{"formula": "tetragonal CsLi2I3", "sg": "P-4m2", "xc": "r2SCAN+rVV10", "volume [Å³ per atom]": 36.9}
{"formula": "Sr2Mg3Ag", "sg": "R-3m", "xc": "DFT (r2SCAN)", "volume [Å³ per atom]": 29.1}
{"formula": "monoclinic Ag3Co2Cl8", "sg": "C2/m", "xc": "r2SCAN+U", "volume [Å³ per atom]": 23.6}
{"formula": "rhombohedral RbCrSe2", "sg": "R-3m", "xc": "r2SCAN+rVV10", "volume [Å³ per atom]": 24.4}
{"formula": "monoclinic LaHfF7", "sg": "P21", "xc": "DFT (r2SCAN)", "volume [Å³ per atom]": 17.3}
{"formula": "monoclinic UTiF7", "sg": "P21", "xc": "r2SCAN+U", "volume [Å³ per atom]": 15.4}
{"formula": "hexagonal Tb2OSeF2", "sg": "P63/m", "xc": "DFT (r2SCAN)", "volume [Å³ per atom]": 16.1}
{"formula": "monoclinic La3Si2O", "sg": "C2/c", "xc": "DFT (r2SCAN)", "volume [Å³ per atom]": 25.3}